First-principles data

## ScAsSe2Te, sheet, on the lattice of ScSbSe2Te
revPBE results
remark: doubtful
calculated energy band gap: 0.36 eV

## TaMoO4, two-dimensional crystal, -0.75% biaxial strain in its plane
LDA+U results
calculated energy band gap: 0.00 eV

## CsMgI3 (P63/mmc), on the lattice of CsMnI3
r2SCANh results
calculated energy band gap: 4.30 eV
experimental value: unstrained CsMgI3 (CsNiCl3 type, P63/mmc): band gap = 4.8 eV (approximate value)

## rock-salt VC (Fm-3m), at 20 GPa
LDA results
calculated energy band gap: 0.00 eV
experimental value: VC (NaCl type, Fm-3m) at ambient pressure: band gap = 0 eV (a metal, no gap)